First-principles data

Within LDA, MnGe$_{4}$S$_{5}$ [I4] (remark: not the ground state) is found to have a magnetization M of 0.50 μ_B/atom.
CrNi$_{2}$Al [Pm$\bar{3}$m] was studied in PBEsol (remark: not the ground state), where its magnetization M equals 0.70 μ_B/atom.
Within PBEsol, DyHO$_{2}$ [P2$_{1}$/m] is found to have a magnetization M of 1.25 μ_B/atom.
Within PBEsol, uranium palladium silicide (UPd2Si2) [I4/mmm, #139] (+2.4% biaxial strain parallel to (001)) is found to have a magnetization M of 0.00 μ_B/atom.